Computed values

A Lu<sub>Sc</sub> center in rocksalt ScN (Fm-3m, No. 225) (1 in 16) was studied in DFT-HSE06, where its substitution energy equals 0.67 eV.
Within DFT-r2SCAN, a Ti<sub>Mn</sub> center in Mn<sub>2</sub>Pt<sub>9</sub>Sn (P4/mmm, No. 123) (1 in 4) is found to have a substitution energy of -1.90 eV.
Within PET-MAD-S 1.6+D3(BJ) (machine-learned potential), a Br<sub>Te</sub> center (site 2 of 4) in Cd<sub>4</sub>ZnSTe<sub>4</sub> (Cm, No. 8) (1 in 12) is found to have a substitution energy of 0.12 eV.
An Au<sub>Si</sub> center in hexagonal WSi<sub>2</sub> (1 in 18) was studied in DFT-PBEsol, where its substitution energy equals 1.39 eV.
Re substituting for Ag in L12 Pt3Ag (Pm-3m) (1 in 8) was studied in DFT-PBEsol, where its substitution energy equals -0.76 eV.
A Te<sub>As</sub> center (site 1 of 4) in Ga<sub>8</sub>As<sub>5</sub>Sb<sub>3</sub> (Pmm2, No. 25) (1 in 10) was studied in SevenNet-0+D3(BJ) (machine-learned potential), where its substitution energy equals 0.17 eV.
Within DFT-PBEsol, an Au<sub>Pt</sub> center in BaPtN (P4<sub>2</sub>/mmc, No. 131) (1 in 8) is found to have a substitution energy of 1.22 eV.
Within MACE-MPA-0 (machine-learned potential), a Sn<sub>S</sub> center in tetragonal Cu<sub>3</sub>AsS<sub>4</sub> (1 in 16) is found to have a substitution energy of 0.63 eV.
A Zr<sub>Hf</sub> center in Hf<sub>2</sub>Zn (I4/mmm, No. 139) (1 in 18) was studied in DFT-HSE06, where its substitution energy equals -0.01 eV.
Within PET-MAD-S 1.6 (machine-learned potential), a Zn<sub>Pt</sub> center in skutterudite BaPt<sub>4</sub>Ge<sub>12</sub> (1 in 8) is found to have a substitution energy of 1.84 eV.
Within r2SCAN+rVV10, a Te<sub>P</sub> center (site 2 of 2) in Ga<sub>4</sub>NP<sub>2</sub>As (Cm, No. 8) (1 in 8) is found to have a substitution energy of 1.25 eV.
Within PET-OMat-S (machine-learned potential), Al substituting for Ni (site 1 of 2) in Ni3GeS4 (I-42m) (1 in 12) is found to have a substitution energy of -0.95 eV.
A Se<sub>Ge</sub> center in scheelite-type ZrGeO<sub>4</sub> (1 in 4) was studied in DFT-HSE06 (remark: doubtful: it includes the strain energy of another functional's geometry), where its substitution energy equals 5.06 eV.
Within PET-OMat-S (machine-learned potential), a Bi<sub>Ga</sub> center in L12 Fe<sub>3</sub>Ga (Pm-3m, No. 221) (1 in 8) is found to have a substitution energy of 2.46 eV.
Within DFT-HSE06, P substituting for O in rhombohedral BaBiO3 (R-3) (1 in 18) is found to have a substitution energy of 4.99 eV.
A Cd<sub>In</sub> center in InGa<sub>3</sub>N<sub>2</sub>Sb<sub>2</sub> (C2, No. 5) (1 in 4) was studied in DFT-PBEsol, where its substitution energy equals 0.52 eV.
Within DFT-PBEsol, Pb substituting for In in InGa2AlP4 (P3m1) (1 in 4) is found to have a substitution energy of 1.63 eV.
Within PET-OMat-S (machine-learned potential), Ga substituting for Zn (12-fold site) in C14 TiZn2 (P63/mmc) (1 in 24) is found to have a substitution energy of -0.38 eV.
Y substituting for Ti in C15 TiCo2 (Fd-3m) (1 in 8) was studied in PET-OMat-S (machine-learned potential), where its substitution energy equals 0.82 eV.
An Al<sub>Ge</sub> center in Y<sub>5</sub>Ge<sub>3</sub> (P6<sub>3</sub>/mcm, No. 193) (1 in 12) was studied in DFT-PBEsol, where its substitution energy equals 1.63 eV.
Within optB88-vdW, a K-for-Ti substitution in tetragonal TiSrO3 (1 out of 8) (remark: doubtful: it includes the strain energy of another functional's geometry) is found to have a substitution energy of 13.12 eV.
A Ti<sub>Sc</sub> center (8-fold site) in Sc<sub>3</sub>Zn<sub>2</sub>In (P4/mmm, No. 123) (1 in 12) was studied in DFT-r2SCAN, where its substitution energy equals 0.46 eV.
Cl substituting for F in YSeF (P4/nmm) (1 in 16) was studied in DFT-PBEsol, where its substitution energy equals 3.14 eV.
A Sb<sub>Ge</sub> center (4-fold site) in BaIrGe<sub>3</sub> (I4mm, No. 107) (1 in 15) was studied in DFT-r2SCAN, where its substitution energy equals -0.11 eV.
Within DFT-r2SCAN, Cl substituting for Te (site 4 of 5) in Hg3Zn2Te5 (Cm) (1 in 15) (remark: doubtful) is found to have a substitution energy of 0.30 eV.
Within DFT-r2SCAN, a Bi<sub>Sn</sub> center (site 2 of 2) in SnSi<sub>3</sub> (P-4m2, No. 115) (1 in 6) is found to have a substitution energy of 1.12 eV.
A Tl<sub>In</sub> center in Mg<sub>9</sub>InSn<sub>2</sub> (P4/mmm, No. 123) (1 in 4) was studied in DFT-PBEsol, where its substitution energy equals 0.12 eV.
A Cl<sub>S</sub> center (site 3 of 3) in MgLa<sub>3</sub>AlS<sub>7</sub> (P6<sub>3</sub>, No. 173) (1 in 14) was studied in PET-OMat-S (machine-learned potential), where its substitution energy equals -0.08 eV.
Within rev-vdW-DF2, a Cd<sub>Al</sub> center (10-fold site) in PdAl<sub>2</sub> (Pnma, No. 62) (1 in 16) (remark: doubtful: it includes the strain energy of another functional's geometry) is found to have a substitution energy of 0.51 eV.
A vanadium dopant on a cadmium site in wurtz-stannite Ag<sub>2</sub>CdSiS<sub>4</sub> (1 in 4) was studied in DFT-r2SCAN, where its substitution energy equals 0.12 eV.
A W<sub>Mn</sub> center in VMnRuCo (F-43m, No. 216) (1 in 8) was studied in DFT-r2SCAN (remark: doubtful: the cells may be in different spin or electronic states, so their differences needn't come from the stated change), where its substitution energy equals 0.71 eV.
A N<sub>S</sub> center in Zr<sub>2</sub>AgS<sub>4</sub> (Fd-3m, No. 227) (1 in 32) was studied in r2SCAN+D3(BJ)-ATM, where its substitution energy equals 0.48 eV.